crystal & case & method & remark & result \\
\hline
a-HfO$_2$ with an OH site density of 6.7 sites/nm² & reaction O-H* + Hf(OtBu)4 → O-Hf(OtBu)3* + tBuOH (Hf(OtBu)4 = tetrakis(tert-butoxo)hafnium) at a full inhibitor layer of acetylacetone (enol) (bound by Hacac + OH* → C5H7O2* + H2O; 3.3 per nm²), less one molecule per cell,, 1.19 nm² surface unit cell & rev-vdW-DF2//r2SCAN+rVV10 & not checked against measurements; a surface atom is drawn up, over an unknown barrier; an unconfirmed saddle; crowded by its periodic images; one patch of a glass that a learned potential made & barrier height measured from the adsorbed state 1.98 eV \\
Cl-covered Si(001)-2×1 with rebonded SB steps & reaction H2(g) + Cl* → H* + HCl(g) (exchange with a surface group; the two bonds swap partners) at a surface Si atom that is rebonded to a step, 4.73 nm² cell & r2SCAN+rVV10 & not checked against measurements & ΔE‡ (from the adsorbed state) 1.99 eV; apparent activation energy (TS relative to the separated reactants) 1.90 eV; reverse barrier from the adsorbed products 1.07 eV \\
α-cristobalite SiO$_2$(101) surface with a single-silanol density of 4.9 nm⁻² & reaction O-H* + SiMe(OMe)3 → O-SiMe(OMe)2* + MeOH (first ligand exchange), surface cell area 1.63 nm² & ωB97M-V//r2SCAN+rVV10 & r2SCAN+rVV10 missed its lab check on barriers; a higher saddle may lie on the way & ΔE‡ (from the adsorbed state) 1.32 eV; apparent activation energy (TS relative to the separated reactants) 0.23 eV; reverse barrier from the adsorbed products 1.31 eV \\
otherwise H-passivated Si(001)-2×1 surface with rebonded SB steps & reaction Si2H6(g) → SiH3* + SiH3* (dissociative adsorption) at two neighbouring rebonded atoms at a step's foot (bare Ge and bare Ge), surface cell area 4.73 nm² & HSE06-D3(BJ)//r2SCAN+rVV10 & r2SCAN+rVV10 missed its lab check on barriers & ΔE‡ (from the adsorbed state) 0.33 eV; apparent activation energy (TS relative to the separated reactants) -0.32 eV; energy barrier of the reverse step 2.27 eV; effective energy barrier (largest climb from any state to any later state on the path) 0.33 eV \\